{"formula": "monoclinic ordered Zr0.5Ti0.5Se0.5Te1.5", "sg": "Pm, No. 6", "xc": "r²SCAN+D3(BJ)", "mean interatomic distance between zirconium and its 6 nearest neighbouring atoms [Å]": 2.843}
{"formula": "monoclinic HfZrB", "sg": "P2/m, No. 10", "case": "1 + 1 superlattice", "xc": "DFT-r2SCAN", "remark": "doubtful: the result may have an error that comes from the set-up or the analysis", "mean interatomic distance between zirconium and its 6 nearest neighbouring atoms [Å]": 2.836, "mean interatomic distance between hafnium and its 6 nearest neighbouring atoms [Å]": 2.815}